Relaxed structures from a DFT study of these cases:
- a regular Si-Si bond with added F near the interface of SiO2 on relaxed Si0.5Ge0.5(001)
- a regular Si-Si bond near the interface of SiO2 on relaxed Si0.5Ge0.5(001)

They can include metastable forms and reference structures, such as a clean host or a free molecule. Learned potentials proposed many of the starting structures, and made any amorphous part.

A periodic cell (FGe47H4O72Si89, charge -1), relaxed in r2SCAN:
213
Lattice="11.1006 0 0 0 11.1006 0 0.0499 0.6202 30.3851" pbc="T T T"
O 10.414 5.538 0.079
O 10.96 0.372 0.293
O 5.364 9.192 0.373
O 3.513 10.961 0.436
Ge 6.617 1.198 0.494
Ge 1.666 7.343 0.465
Si 4.682 4.796 0.7
Si 6.604 6.313 0.724
Si 0.961 1.48 0.8
Si 9.924 10.3 0.8
Si 9.502 4.455 0.884
Si 5.837 8.318 1.689
Si 2.705 0.329 1.827
Ge 5.607 2.95 1.917
Si 2.831 5.759 1.857
Ge 0.097 8.588 1.921
Si 8.221 0.214 2.003
Ge 10.948 3.047 2.079
Si 8.188 5.664 2.305
Ge 4.212 7.207 3.203
Si 6.964 9.794 3.237
Ge 4.103 1.611 3.287
Si 1.418 4.401 3.264
Ge 9.717 7.2 3.333
Si 1.52 9.913 3.307
Ge 9.582 1.591 3.454
Si 6.917 4.192 3.538
Ge 5.516 11.185 4.615
Ge 0.032 0.152 4.704
Si 2.76 3.05 4.665
Ge 0.012 5.726 4.7
Ge 5.494 5.713 4.714
Si 2.84 8.54 4.702
Si 8.367 8.615 4.688
Si 8.302 2.932 4.92
Ge 7.007 7.169 6.012
Ge 6.935 1.421 6.133
Ge 1.437 1.603 6.082
Si 4.112 4.358 6.127
Si 9.714 4.363 6.148
Ge 1.445 7.114 6.097
Si 4.152 9.898 6.113
Si 9.727 9.899 6.13
Ge 5.493 2.882 7.417
Si 8.304 5.748 7.419
Si 2.775 0.154 7.489
Ge 0.034 2.995 7.515
Si 2.784 5.713 7.515
Ge 0.018 8.509 7.514
Ge 5.568 8.523 7.477
Si 8.345 11.197 7.533
Si 6.179 5.032 8.103
Ge 4.137 1.542 8.912
Ge 9.732 1.528 8.893
Si 1.438 4.345 8.907
Ge 9.664 7.074 8.89
Ge 4.079 7.187 8.904
Si 1.413 9.904 8.901
Si 6.976 9.856 8.906
F 7.609 3.815 9.797
Si 2.8 2.981 10.288
Ge 5.476 5.744 10.271
Ge 11.098 5.658 10.294
Si 8.316 8.495 10.286
Si 2.756 8.578 10.313
Ge 0.027 11.239 10.32
Ge 5.592 11.239 10.301
Si 8.582 2.761 10.552
Ge 1.482 1.569 11.71
Si 4.159 4.328 11.679
Ge 1.442 7.061 11.672
Ge 6.969 7.061 11.675
Si 9.689 9.838 11.658
Si 4.189 9.871 11.686
Ge 7.029 1.47 11.793
Si 9.833 4.276 11.815
Si 8.338 5.636 13.048
Ge 11.085 8.455 13.011
Ge 5.626 3.031 13.068
Si 2.783 5.618 13.097
Ge 5.57 8.48 13.093
Si 2.873 11.246 13.056
Si 8.393 11.155 13.138
Ge 0.133 2.962 13.211
Si 1.406 9.866 14.287
Ge 4.279 1.573 14.448
Ge 9.72 6.979 14.434
Ge 9.731 1.545 14.508
Si 6.958 4.424 14.531
Ge 4.088 7.071 14.47
Si 7.034 9.786 14.48
Si 1.508 4.309 14.639
Si 2.642 8.5 15.74
Si 8.338 3.012 15.826
Si 8.403 8.414 15.821
Ge 0.102 11.191 15.808
Ge 5.724 11.222 15.84
Si 2.869 2.85 15.95
Ge 0.066 5.723 15.998
Ge 5.525 5.821 15.973
Ge 3.76 10.232 16.889
Si 2.03 0.827 17.005
Si 10.209 9.38 16.982
Si 0.855 7.739 17.11
Si 7.143 1.542 17.172
Si 4.251 4.253 17.287
Si 6.961 7.281 17.302
Ge 9.825 4.143 17.356
H 10.815 3.078 17.85
O 8.376 0.894 18.082
O 7.609 6.159 18.284
O 6.383 8.435 18.341
Si 5.524 2.627 18.443
O 3.291 5.067 18.402
H 3.943 9.848 18.351
O 9.813 9.812 18.534
O 1.849 0.725 18.671
O 1.081 7.649 18.764
O 4.351 1.555 18.873
Si 8.808 5.444 19.093
Si 8.92 10.977 19.209
Si 2.903 1.544 19.588
Si 2.362 4.575 19.637
O 0.878 5.186 19.561
O 9.838 6.607 19.598
O 2.226 2.994 19.652
O 6.226 3.091 19.834
Si 0.335 6.688 19.83
Si 6.558 9.077 19.816
O 7.597 10.308 19.872
O 9.853 0.661 20.3
O 8.137 4.777 20.424
O 5.116 9.609 20.365
Si 6.693 4.205 20.888
O 5.554 5.355 20.924
O 7.07 7.953 20.889
O 3.157 1.02 21.082
O 2.966 4.991 21.07
O 3.895 7.404 21.113
O 0.655 7.155 21.34
Si 4.188 5.886 21.587
Si 4.319 8.89 21.587
Si 10.401 11.387 21.782
O 9.887 9.874 22.002
O 3.019 9.713 22.051
O 0.9 11.379 22.057
O 6.829 3.471 22.309
Si 2.501 11.241 22.252
Si 6.833 7.934 22.493
O 5.416 8.693 22.789
O 9.733 1.273 22.862
Si 0.525 6.908 22.926
O 6.829 6.423 23.049
O 4.194 5.779 23.202
O 10.988 5.469 23.281
O 8.003 8.656 23.295
Si 9.529 9.108 23.366
O 1.959 7.06 23.638
O 10.622 7.968 23.593
O 3.037 0.634 23.695
Si 6.5 3.045 23.825
O 5.086 2.285 23.933
O 9.664 3.497 24.142
Si 9.208 1.974 24.214
O 7.597 1.956 24.295
Si 3.193 6.323 24.358
Si 10.06 4.99 24.516
Si 7.136 5.913 24.562
O 9.567 10.066 24.628
Si 3.987 1.422 24.746
O 6.55 4.406 24.721
O 8.739 5.897 24.718
O 2.713 5.063 25.23
O 3.928 7.402 25.3
O 3.055 2.479 25.524
O 9.789 1.307 25.571
O 6.499 6.974 25.614
O 4.68 11.539 25.84
O 10.872 5.032 25.901
Si 10.136 10.859 25.874
O 0.639 10.668 26.004
Si 3.124 3.903 26.266
Si 5.162 7.579 26.333
O 5.238 9.139 26.762
O 4.573 4.183 26.917
Si 4.482 10.538 27.116
O 9.45 10.269 27.215
O 2.889 10.296 27.288
Si 1.421 10.92 27.408
O 2.118 3.878 27.5
Si 10.596 5.03 27.489
O 1.353 1.396 27.695
O 4.921 6.692 27.663
O 9.09 5.545 27.798
O 10.789 3.522 28.092
Si 5.13 5.138 28.096
O 6.684 4.719 28.216
O 0.556 6.066 28.152
Si 1.166 2.869 28.303
O 4.992 11.164 28.53
Si 10.133 9.704 28.572
O 0.6 10.161 28.575
O 10.175 8.106 28.712
Si 7.951 5.402 28.94
Si 0.145 7.057 29.376
O 4.391 4.951 29.519
H 7.333 2.336 29.612
O 7.421 6.801 29.607
O 1.597 2.845 29.848
O 9.311 10.33 29.803
O 8.546 4.442 30.118
Si 5.035 11.278 30.177
H 2.743 8.953 30.303

A periodic cell (FGe47H4O72Si89, charge -1), relaxed in r2SCAN:
213
Lattice="11.1006 0 0 0 11.1006 0 0.0499 0.6202 30.3851" pbc="T T T"
O 10.424 5.536 0.101
O 10.956 0.363 0.307
O 5.365 9.185 0.394
O 3.526 10.964 0.43
Ge 6.644 1.166 0.512
Ge 1.68 7.322 0.479
Si 4.694 4.783 0.699
Si 6.612 6.302 0.733
Si 0.961 1.472 0.797
Si 9.93 10.278 0.806
Si 9.516 4.443 0.895
Si 5.845 8.305 1.703
Si 2.71 0.321 1.819
Ge 5.629 2.932 1.908
Si 2.847 5.739 1.872
Ge 0.102 8.565 1.922
Si 8.233 0.169 2.036
Ge 10.968 3.035 2.097
Si 8.191 5.643 2.312
Ge 4.229 7.182 3.222
Ge 4.133 1.587 3.278
Si 1.448 4.381 3.296
Ge 9.727 7.168 3.339
Si 6.976 9.749 3.284
Si 1.533 9.892 3.293
Ge 9.597 1.568 3.457
Si 6.93 4.167 3.546
Ge 5.535 11.182 4.645
Ge 0.045 0.121 4.691
Si 2.787 2.989 4.68
Ge 0.023 5.707 4.715
Ge 5.509 5.685 4.735
Si 2.853 8.527 4.699
Si 8.365 8.525 4.739
Si 8.324 2.919 4.92
Ge 1.458 1.557 6.075
Si 4.093 4.336 6.119
Ge 1.45 7.12 6.095
Ge 7 7.092 6.092
Si 4.163 9.874 6.116
Si 9.727 9.869 6.111
Ge 6.931 1.461 6.162
Si 9.731 4.338 6.157
Ge 0.053 2.922 7.502
Ge 5.496 2.942 7.488
Si 2.756 5.686 7.517
Si 8.309 5.688 7.517
Ge 0.028 8.52 7.517
Ge 5.582 8.516 7.487
Si 2.794 11.232 7.489
Si 8.34 11.167 7.511
Ge 4.129 1.53 8.916
Ge 9.719 1.452 8.875
Si 1.421 4.327 8.918
Si 6.875 4.327 8.87
Ge 4.135 7.117 8.872
Ge 9.697 7.104 8.91
Si 1.452 9.877 8.904
Si 6.969 9.863 8.91
F 9.534 4.175 9.051
Si 8.515 3.125 10.112
Si 2.796 2.981 10.286
Ge 0.023 5.694 10.341
Ge 5.512 5.694 10.274
Si 2.824 8.534 10.289
Si 8.327 8.519 10.28
Ge 0.038 11.209 10.309
Ge 5.625 11.287 10.313
Ge 7.124 1.673 11.598
Ge 1.442 1.591 11.697
Si 4.143 4.33 11.689
Ge 1.471 7.099 11.677
Ge 6.965 7.091 11.666
Si 4.199 9.901 11.654
Si 9.682 9.865 11.663
Si 9.722 4.324 11.778
Ge 5.643 3.034 13.03
Ge 11.084 8.483 13.005
Si 2.854 11.269 13.028
Si 8.358 11.266 13.037
Si 2.78 5.652 13.099
Si 8.313 5.681 13.071
Ge 5.553 8.511 13.078
Ge 0.05 2.998 13.159
Si 1.398 9.895 14.276
Ge 4.274 1.597 14.411
Ge 9.712 7.02 14.433
Si 7.039 9.857 14.408
Ge 9.704 1.566 14.484
Si 6.928 4.447 14.524
Ge 4.088 7.097 14.472
Si 1.469 4.324 14.592
Si 2.63 8.526 15.729
Si 8.322 3.037 15.808
Si 8.39 8.483 15.784
Ge 0.086 11.222 15.787
Ge 5.715 11.246 15.804
Si 2.847 2.872 15.908
Ge 0.056 5.746 15.979
Ge 5.518 5.847 15.975
Ge 3.754 10.261 16.866
Si 2.016 0.853 16.979
Si 10.2 9.412 16.968
Si 0.842 7.761 17.097
Si 7.133 1.561 17.151
Ge 9.814 4.164 17.335
Si 4.231 4.271 17.262
Si 6.957 7.327 17.272
H 10.801 3.098 17.832
O 8.359 0.917 18.077
O 7.634 6.219 18.251
O 6.375 8.47 18.322
H 3.942 9.882 18.329
Si 5.507 2.641 18.416
O 3.279 5.069 18.394
O 9.805 9.839 18.522
O 1.834 0.745 18.647
O 4.334 1.57 18.847
O 1.072 7.662 18.752
Si 8.805 5.472 19.07
Si 8.91 11 19.2
O 0.87 5.194 19.549
Si 2.891 1.552 19.57
Si 2.352 4.58 19.63
O 9.836 6.62 19.606
O 2.214 3 19.66
O 6.201 3.105 19.813
Si 0.335 6.699 19.821
Si 6.55 9.098 19.802
O 7.591 10.327 19.87
O 9.842 0.678 20.298
O 8.116 4.795 20.388
O 5.106 9.623 20.355
Si 6.681 4.214 20.864
O 5.543 5.364 20.916
O 7.06 7.966 20.869
O 3.159 1.015 21.058
O 2.954 5.003 21.064
O 3.888 7.415 21.102
O 0.669 7.158 21.332
Si 4.178 5.896 21.576
Si 4.312 8.9 21.576
Si 10.402 11.397 21.774
O 3.011 9.718 22.046
O 9.9 9.88 21.994
O 0.901 11.398 22.045
Si 2.501 11.249 22.237
O 6.831 3.477 22.286
Si 6.829 7.946 22.473
O 5.411 8.7 22.777
O 9.735 1.272 22.866
Si 0.527 6.905 22.915
O 6.833 6.435 23.03
O 4.189 5.791 23.193
O 10.996 5.462 23.269
O 7.998 8.673 23.272
Si 9.529 9.107 23.351
O 1.952 7.064 23.644
O 10.608 7.954 23.574
O 3.041 0.642 23.68
Si 6.502 3.052 23.803
O 5.095 2.28 23.92
Si 9.216 1.973 24.219
O 9.699 3.487 24.169
O 7.604 1.975 24.286
Si 3.193 6.327 24.355
Si 10.071 4.993 24.51
Si 7.137 5.918 24.539
O 9.573 10.048 24.627
Si 3.994 1.422 24.734
O 6.541 4.415 24.697
O 8.739 5.887 24.698
O 2.723 5.065 25.23
O 3.931 7.402 25.301
O 3.068 2.481 25.517
O 9.779 1.288 25.575
O 6.507 6.977 25.598
O 4.681 11.537 25.835
O 10.881 5.071 25.897
Si 10.137 10.842 25.873
O 0.641 10.658 26.005
Si 3.136 3.903 26.262
Si 5.173 7.577 26.324
O 5.247 9.138 26.757
O 4.584 4.182 26.917
Si 4.489 10.535 27.11
O 9.456 10.247 27.216
O 2.896 10.291 27.29
Si 1.426 10.913 27.406
O 2.131 3.872 27.498
Si 10.603 5.032 27.482
O 1.363 1.39 27.689
O 4.946 6.69 27.657
O 9.097 5.544 27.803
O 10.793 3.515 28.063
Si 5.143 5.137 28.095
O 6.693 4.705 28.233
O 0.565 6.049 28.171
Si 1.169 2.865 28.291
O 5.005 11.149 28.531
Si 10.143 9.694 28.576
O 0.607 10.159 28.578
O 10.192 8.097 28.726
Si 7.964 5.389 28.948
Si 0.157 7.044 29.39
O 4.396 4.958 29.517
H 7.401 2.286 29.644
O 7.433 6.787 29.62
O 1.582 2.841 29.841
O 9.317 10.32 29.805
O 8.57 4.428 30.119
Si 5.047 11.266 30.177
H 2.756 8.938 30.328

A periodic cell (FGe47H4O72Si89, net moment 1 μB), relaxed in r2SCAN:
213
Lattice="11.1006 0 0 0 11.1006 0 0.0499 0.6202 30.3851" pbc="T T T"
O 10.421 5.55 0.102
O 10.952 0.376 0.301
O 5.358 9.199 0.389
O 3.514 10.97 0.438
Ge 6.62 1.192 0.498
Ge 1.669 7.346 0.46
Si 4.682 4.798 0.689
Si 6.603 6.316 0.716
Si 0.955 1.487 0.79
Si 9.92 10.298 0.796
Si 9.501 4.462 0.885
Si 5.842 8.318 1.689
Si 2.699 0.336 1.818
Ge 5.61 2.952 1.909
Si 2.836 5.763 1.851
Ge 0.098 8.588 1.914
Si 8.22 0.205 2.011
Ge 10.947 3.05 2.079
Si 8.181 5.669 2.304
Ge 4.216 7.205 3.207
Ge 4.108 1.61 3.278
Si 1.421 4.406 3.258
Ge 9.716 7.201 3.329
Si 6.965 9.785 3.251
Si 1.52 9.914 3.298
Ge 9.583 1.591 3.448
Si 6.92 4.19 3.535
Ge 5.519 11.194 4.619
Ge 0.025 0.144 4.693
Si 2.736 3.02 4.652
Ge 0.02 5.734 4.692
Ge 5.49 5.702 4.714
Si 2.846 8.547 4.693
Si 8.362 8.592 4.705
Si 8.31 2.938 4.912
Ge 6.984 7.154 6.029
Ge 6.928 1.455 6.134
Ge 1.422 1.589 6.083
Si 4.056 4.353 6.08
Si 9.729 4.363 6.135
Ge 1.445 7.133 6.083
Si 4.154 9.902 6.107
Si 9.715 9.904 6.125
Ge 5.456 2.929 7.394
Si 8.352 5.777 7.412
Si 2.784 0.159 7.487
Ge 0.035 2.995 7.517
Si 2.76 5.712 7.504
Ge 0.026 8.529 7.508
Ge 5.572 8.537 7.48
Si 8.333 11.211 7.531
Si 6.485 4.803 8.392
Ge 9.754 1.507 8.887
Ge 4.136 1.559 8.912
Si 1.435 4.342 8.912
Ge 9.688 7.103 8.9
Ge 4.087 7.178 8.876
Si 1.434 9.899 8.901
Si 6.98 9.864 8.908
F 7.562 3.722 9.726
Si 2.796 2.983 10.293
Ge 11.101 5.662 10.294
Ge 5.458 5.78 10.293
Si 8.322 8.509 10.289
Si 2.771 8.553 10.305
Ge 0.048 11.226 10.326
Ge 5.594 11.247 10.296
Si 8.608 2.71 10.564
Ge 1.479 1.574 11.717
Si 4.155 4.325 11.684
Ge 1.444 7.059 11.677
Ge 6.975 7.086 11.684
Si 9.696 9.843 11.666
Si 4.189 9.872 11.678
Ge 7.024 1.466 11.806
Si 9.811 4.287 11.798
Ge 11.087 8.455 13.016
Ge 5.626 3.034 13.076
Si 2.782 5.62 13.103
Si 8.328 5.64 13.05
Ge 5.563 8.491 13.1
Si 2.87 11.246 13.055
Si 8.397 11.156 13.147
Ge 0.115 2.968 13.203
Si 1.406 9.868 14.289
Ge 4.278 1.568 14.448
Ge 9.722 6.976 14.435
Ge 9.728 1.549 14.515
Si 6.957 4.428 14.538
Ge 4.087 7.073 14.476
Si 7.036 9.788 14.486
Si 1.5 4.308 14.636
Si 2.642 8.504 15.742
Si 8.338 3.017 15.832
Si 8.404 8.412 15.82
Ge 0.102 11.192 15.807
Ge 5.725 11.223 15.843
Si 2.865 2.847 15.944
Ge 0.065 5.721 16.001
Ge 5.524 5.823 15.978
Ge 3.762 10.233 16.891
Si 2.029 0.827 17.006
Si 10.207 9.383 16.983
Si 0.854 7.741 17.11
Si 7.143 1.546 17.177
Si 4.247 4.253 17.285
Si 6.961 7.282 17.305
Ge 9.826 4.142 17.365
H 10.817 3.072 17.843
O 8.38 0.895 18.074
O 7.61 6.152 18.275
O 6.385 8.437 18.336
Si 5.52 2.626 18.449
O 3.282 5.071 18.386
H 3.949 9.847 18.351
O 9.809 9.814 18.528
O 1.847 0.723 18.666
O 1.078 7.651 18.759
O 4.345 1.554 18.866
Si 8.806 5.447 19.099
Si 8.919 10.98 19.211
O 0.874 5.189 19.549
Si 2.898 1.546 19.588
O 2.222 2.997 19.631
Si 2.358 4.578 19.629
O 9.836 6.612 19.592
O 6.223 3.093 19.834
Si 0.334 6.69 19.831
Si 6.555 9.08 19.816
O 7.591 10.314 19.863
O 9.851 0.663 20.297
O 8.134 4.777 20.423
O 5.109 9.608 20.355
Si 6.689 4.207 20.892
O 5.552 5.358 20.919
O 7.069 7.956 20.884
O 3.151 1.028 21.08
O 2.966 4.99 21.058
O 3.889 7.405 21.103
O 0.657 7.154 21.337
Si 4.184 5.889 21.581
Si 4.312 8.891 21.58
Si 10.397 11.39 21.784
O 3.012 9.716 22.039
O 9.884 9.875 21.997
O 0.897 11.385 22.055
O 6.825 3.473 22.311
Si 2.496 11.243 22.251
Si 6.829 7.938 22.491
O 5.41 8.694 22.78
O 9.725 1.273 22.862
Si 0.524 6.908 22.925
O 6.826 6.426 23.045
O 4.189 5.782 23.195
O 10.99 5.466 23.275
O 7.996 8.665 23.291
Si 9.525 9.108 23.362
O 1.956 7.064 23.638
O 10.613 7.963 23.584
O 3.037 0.63 23.693
Si 6.497 3.047 23.828
O 5.084 2.284 23.937
O 9.674 3.494 24.149
Si 9.208 1.975 24.217
O 7.596 1.963 24.301
Si 3.192 6.325 24.355
Si 10.062 4.992 24.511
Si 7.135 5.915 24.557
O 9.571 10.061 24.627
Si 3.984 1.42 24.744
O 6.543 4.411 24.72
O 8.738 5.894 24.712
O 2.716 5.065 25.228
O 3.929 7.402 25.298
O 3.049 2.476 25.523
O 9.789 1.303 25.571
O 6.502 6.976 25.613
O 4.673 11.538 25.844
O 10.874 5.047 25.898
Si 10.135 10.856 25.872
O 0.638 10.663 26.012
Si 3.123 3.901 26.26
Si 5.164 7.579 26.329
O 5.237 9.137 26.768
O 4.571 4.175 26.918
Si 4.479 10.535 27.115
O 9.447 10.266 27.215
O 2.888 10.294 27.305
Si 1.419 10.917 27.413
O 2.115 3.88 27.496
Si 10.595 5.031 27.482
O 1.353 1.393 27.705
O 4.925 6.689 27.66
O 9.09 5.549 27.8
O 10.784 3.522 28.085
Si 5.128 5.136 28.089
O 6.68 4.713 28.227
O 0.553 6.06 28.164
Si 1.162 2.872 28.294
O 4.996 11.162 28.533
Si 10.129 9.705 28.57
O 0.595 10.162 28.585
O 10.171 8.107 28.724
Si 7.951 5.401 28.936
Si 0.141 7.057 29.377
O 4.388 4.953 29.517
H 7.358 2.334 29.631
O 7.425 6.802 29.608
O 1.587 2.856 29.845
O 9.305 10.329 29.805
O 8.55 4.447 30.12
Si 5.033 11.279 30.172
H 2.748 8.962 30.317

A periodic cell (FGe47H4O72Si89, net moment 1 μB), relaxed in r2SCAN:
213
Lattice="11.1006 0 0 0 11.1006 0 0.0499 0.6202 30.3851" pbc="T T T"
O 10.417 5.552 0.105
O 10.948 0.375 0.299
O 5.357 9.204 0.388
O 3.513 10.973 0.431
Ge 6.621 1.19 0.499
Ge 1.662 7.346 0.457
Si 4.674 4.799 0.685
Si 6.596 6.317 0.713
Si 0.95 1.488 0.783
Si 9.916 10.296 0.792
Si 9.495 4.461 0.881
Si 5.836 8.322 1.688
Si 2.695 0.339 1.81
Si 2.826 5.762 1.85
Ge 5.608 2.953 1.901
Ge 0.092 8.587 1.911
Si 8.219 0.199 2.014
Ge 10.941 3.047 2.075
Si 8.175 5.668 2.299
Ge 4.208 7.208 3.198
Ge 4.111 1.607 3.27
Si 1.413 4.401 3.258
Ge 9.713 7.193 3.325
Si 6.966 9.78 3.26
Si 1.516 9.916 3.289
Ge 9.581 1.587 3.447
Si 6.915 4.19 3.531
Ge 5.523 0.101 4.624
Si 2.727 3.004 4.644
Ge 0.022 0.141 4.691
Ge 0.013 5.73 4.696
Ge 5.481 5.706 4.703
Si 2.842 8.551 4.683
Si 8.361 8.574 4.714
Si 8.306 2.941 4.906
Ge 6.959 7.158 6.032
Ge 6.914 1.487 6.142
Ge 1.415 1.587 6.084
Si 4.02 4.368 6.053
Si 9.709 4.367 6.14
Ge 1.434 7.146 6.073
Si 4.148 9.907 6.097
Si 9.706 9.903 6.123
Ge 5.42 2.976 7.384
Si 8.326 5.791 7.422
Si 2.787 0.156 7.481
Ge 0.021 2.99 7.512
Si 2.732 5.712 7.495
Ge 0.025 8.532 7.505
Ge 5.567 8.554 7.479
Si 8.329 11.222 7.521
Si 6.737 4.536 8.606
Ge 9.802 1.452 8.871
Ge 4.135 1.561 8.901
Si 1.426 4.332 8.908
Ge 4.13 7.125 8.853
Ge 9.692 7.105 8.9
Si 1.492 9.847 8.891
Si 6.989 9.868 8.905
F 7.677 3.489 9.465
Si 2.788 2.971 10.288
Ge 5.517 5.724 10.26
Ge 11.098 5.656 10.293
Si 2.82 8.495 10.293
Si 8.336 8.518 10.285
Ge 0.103 11.174 10.304
Ge 5.596 11.252 10.286
Si 8.941 2.375 10.859
Ge 1.463 1.573 11.716
Si 4.155 4.319 11.664
Ge 1.446 7.052 11.674
Ge 6.985 7.087 11.667
Si 4.197 9.865 11.666
Si 9.701 9.862 11.662
Ge 6.991 1.48 11.811
Si 9.796 4.302 11.795
Si 8.327 5.651 13.049
Ge 11.083 8.457 13.005
Si 2.87 11.246 13.04
Ge 5.606 3.042 13.079
Si 2.79 5.621 13.095
Ge 5.568 8.486 13.093
Si 8.383 11.166 13.138
Ge 0.116 2.993 13.204
Si 1.409 9.867 14.278
Ge 4.28 1.554 14.446
Ge 9.734 6.971 14.434
Ge 9.729 1.554 14.499
Si 6.956 4.429 14.533
Ge 4.094 7.07 14.47
Si 7.056 9.769 14.484
Si 1.529 4.297 14.644
Si 2.645 8.503 15.732
Si 8.34 3.014 15.824
Si 8.416 8.399 15.825
Ge 0.105 11.195 15.795
Ge 5.735 11.206 15.834
Si 2.883 2.836 15.951
Ge 0.085 5.715 15.995
Ge 5.529 5.821 15.975
Ge 3.766 10.229 16.885
Si 2.033 0.821 17.003
Si 10.215 9.384 16.978
Si 0.859 7.741 17.103
Si 7.146 1.54 17.167
Si 4.261 4.248 17.287
Si 6.969 7.274 17.305
Ge 9.831 4.14 17.354
H 10.815 3.066 17.837
O 8.383 0.896 18.071
O 7.604 6.142 18.282
O 6.392 8.432 18.332
H 3.954 9.837 18.343
Si 5.528 2.621 18.449
O 3.284 5.065 18.38
O 9.821 9.82 18.524
O 1.851 0.716 18.665
O 1.084 7.648 18.753
O 4.35 1.552 18.867
Si 8.811 5.441 19.094
Si 8.924 10.981 19.205
O 0.876 5.185 19.543
Si 2.901 1.543 19.584
O 2.223 2.993 19.628
Si 2.36 4.574 19.622
O 9.839 6.611 19.583
O 6.243 3.077 19.834
Si 0.337 6.688 19.821
Si 6.561 9.077 19.81
O 7.599 10.309 19.858
O 9.853 0.665 20.296
O 5.116 9.607 20.349
O 8.145 4.771 20.422
Si 6.7 4.197 20.888
O 5.557 5.344 20.912
O 7.073 7.954 20.881
O 3.152 1.026 21.078
O 2.969 4.988 21.051
O 3.902 7.4 21.098
O 0.659 7.152 21.329
Si 4.191 5.881 21.573
Si 4.318 8.889 21.573
Si 10.399 11.388 21.78
O 3.016 9.711 22.031
O 9.884 9.874 21.994
O 0.898 11.379 22.054
Si 2.498 11.238 22.245
O 6.834 3.47 22.311
Si 6.831 7.936 22.487
O 5.414 8.696 22.777
O 9.728 1.271 22.861
Si 0.527 6.905 22.916
O 6.822 6.425 23.041
O 4.192 5.774 23.188
O 10.991 5.465 23.269
O 7.999 8.658 23.29
Si 9.527 9.104 23.357
O 1.959 7.059 23.629
O 10.618 7.961 23.579
O 3.04 0.623 23.689
Si 6.5 3.044 23.827
O 5.087 2.28 23.934
Si 9.211 1.973 24.215
O 9.68 3.491 24.152
O 7.6 1.962 24.303
Si 3.195 6.32 24.345
Si 10.062 4.992 24.505
Si 7.133 5.913 24.552
O 9.573 10.055 24.625
Si 3.985 1.416 24.738
O 6.542 4.409 24.719
O 8.736 5.891 24.704
O 2.718 5.062 25.221
O 3.932 7.398 25.289
O 3.049 2.471 25.517
O 9.793 1.299 25.57
O 6.504 6.973 25.612
O 4.672 11.534 25.841
O 10.872 5.055 25.894
Si 10.136 10.851 25.869
O 0.639 10.656 26.011
Si 3.12 3.897 26.253
Si 5.163 7.575 26.322
O 5.234 9.134 26.765
O 4.566 4.169 26.918
Si 4.479 10.533 27.111
O 9.445 10.263 27.212
O 2.888 10.293 27.308
Si 1.417 10.913 27.413
O 2.109 3.877 27.486
Si 10.59 5.031 27.477
O 1.347 1.389 27.703
O 4.921 6.687 27.654
O 9.084 5.55 27.797
O 10.777 3.521 28.076
Si 5.122 5.134 28.084
O 6.674 4.711 28.228
O 0.547 6.056 28.166
Si 1.155 2.87 28.285
O 4.999 11.16 28.529
Si 10.126 9.703 28.567
O 0.593 10.158 28.584
O 10.165 8.105 28.724
Si 7.945 5.401 28.932
Si 0.135 7.055 29.376
O 4.38 4.957 29.514
H 7.371 2.324 29.635
O 7.418 6.802 29.607
O 1.578 2.858 29.837
O 9.3 10.329 29.801
O 8.546 4.447 30.115
Si 5.031 11.282 30.166
H 2.744 8.962 30.319
